Computed values

La3RuTe2 [#139] by r2SCAN+rVV10 → mean Bader basin volume (La) 24.1 Å³, mean Bader basin volume (Ru) 34.2 Å³, mean Bader basin volume (Te) 41.6 Å³
Na2YCuF8 [#2] by r²SCAN → mean Bader basin volume (Na) 8.2 Å³, mean Bader basin volume (Y) 12.6 Å³, mean Bader basin volume (Cu) 9.3 Å³, mean Bader basin volume (F) 15.8 Å³
HgTcO4Cl [#12] by r2SCAN+rVV10 → mean Bader basin volume (Hg) 21.5 Å³, mean Bader basin volume (Tc) 11.0 Å³, mean Bader basin volume (O) 16.4 Å³, mean Bader basin volume (Cl) 31.8 Å³
LaZr2Si4 [#71] by r²SCAN → mean Bader basin volume (La) 20.4 Å³, mean Bader basin volume (Zr) 15.9 Å³, mean Bader basin volume (Si) 20.6 Å³
MgRuPtSn [Pmmm] by r²SCAN → mean Bader basin volume (Mg) 5.1 Å³, mean Bader basin volume (Ru) 19.9 Å³, mean Bader basin volume (Pt) 22.9 Å³, mean Bader basin volume (Sn) 16.2 Å³
HgV4Te8 [#216] by r2SCAN+rVV10 → mean Bader basin volume (Hg) 27.2 Å³, mean Bader basin volume (V) 11.9 Å³, mean Bader basin volume (Te) 34.1 Å³
La2Ni2Pd5In [P4/mbm] by r²SCAN → mean Bader basin volume (La) 19.5 Å³, mean Bader basin volume (Ni) 12.6 Å³, mean Bader basin volume (Pd) 19.0 Å³, mean Bader basin volume (In) 18.9 Å³
MgZr2TiC [P4/mmm] by r²SCAN → mean Bader basin volume (Mg) 7.0 Å³, mean Bader basin volume (Zr) 23.5 Å³, mean Bader basin volume (Ti) 17.6 Å³, mean Bader basin volume (C) 18.4 Å³
Na2Pd(NO2)4 [Pna21] by r²SCAN → mean Bader basin volume (Na) 8.9 Å³, mean Bader basin volume (Pd) 16.8 Å³, mean Bader basin volume (N) 8.0 Å³, mean Bader basin volume (O) 16.1 Å³
Ba2LaRuO6 [#12] by r²SCAN → mean Bader basin volume (Ba) 23.5 Å³, mean Bader basin volume (La) 17.3 Å³, mean Bader basin volume (Ru) 9.7 Å³, mean Bader basin volume (O) 13.8 Å³
Ba4HfAs4 [P42/nmc] by r2SCAN+rVV10 → mean Bader basin volume (Ba) 30.5 Å³, mean Bader basin volume (Hf) 16.1 Å³, mean Bader basin volume (As) 44.2 Å³
ZnNi2SbO6 [#146] by r2SCAN+U → mean Bader basin volume (Zn) 9.1 Å³, mean Bader basin volume (Ni) 8.2 Å³, mean Bader basin volume (Sb) 9.2 Å³, mean Bader basin volume (O) 11.5 Å³
Fr2YAgCl6 [#225] by r2SCAN+rVV10 → mean Bader basin volume (Fr) 41.7 Å³, mean Bader basin volume (Ag) 18.7 Å³, mean Bader basin volume (Y) 13.7 Å³, mean Bader basin volume (Cl) 31.4 Å³
BaZnIn [#194] by r²SCAN → mean Bader basin volume (Ba) 29.4 Å³, mean Bader basin volume (Zn) 27.6 Å³, mean Bader basin volume (In) 36.4 Å³
BaMgMoF7 [#14] by r2SCAN+U → mean Bader basin volume (Ba) 23.9 Å³, mean Bader basin volume (Mg) 4.5 Å³, mean Bader basin volume (Mo) 12.5 Å³, mean Bader basin volume (F) 13.8 Å³
Sr6N3H2I [P-3m1] by r²SCAN → mean Bader basin volume (Sr) 20.1 Å³, mean Bader basin volume (N) 22.7 Å³, mean Bader basin volume (H) 17.7 Å³, mean Bader basin volume (I) 42.1 Å³
ZrMoN2 [#62] by r²SCAN → mean Bader basin volume (Zr) 10.7 Å³, mean Bader basin volume (Mo) 12.3 Å³, mean Bader basin volume (N) 10.6 Å³
C18H21O6P [P1] by r2SCAN+rVV10 → mean Bader basin volume (C) 9.8 Å³, mean Bader basin volume (H) 6.5 Å³, mean Bader basin volume (P) 3.6 Å³, mean Bader basin volume (O) 15.7 Å³
LaCoIn5 [#123] by r²SCAN → mean Bader basin volume (La) 22.8 Å³, mean Bader basin volume (Co) 16.4 Å³, mean Bader basin volume (In) 25.1 Å³
Tl3MnIn3Cl8 [#166] by r2SCAN+U+rVV10 → mean Bader basin volume (Tl) 32.1 Å³, mean Bader basin volume (Mn) 11.6 Å³, mean Bader basin volume (In) 31.1 Å³, mean Bader basin volume (Cl) 31.3 Å³
Ba2PtAuAs2 [#187] by r2SCAN+rVV10 → mean Bader basin volume (Ba) 26.0 Å³, mean Bader basin volume (Pt) 27.3 Å³, mean Bader basin volume (Au) 27.2 Å³, mean Bader basin volume (As) 25.7 Å³
C8H11Cl2NPtSe [#2] by r2SCAN+rVV10 → mean Bader basin volume (N) 10.8 Å³, mean Bader basin volume (H) 5.6 Å³, mean Bader basin volume (Pt) 21.2 Å³, mean Bader basin volume (C) 10.6 Å³, mean Bader basin volume (Se) 22.9 Å³, mean Bader basin volume (Cl) 30.4 Å³
CoNiB [#43] by r²SCAN → mean Bader basin volume (Co) 9.8 Å³, mean Bader basin volume (Ni) 10.6 Å³, mean Bader basin volume (B) 7.2 Å³
Rb2CaYbBi2 [#115] by r2SCAN+rVV10 → mean Bader basin volume (Rb) 34.9 Å³, mean Bader basin volume (Ca) 17.0 Å³, mean Bader basin volume (Yb) 22.8 Å³, mean Bader basin volume (Bi) 69.6 Å³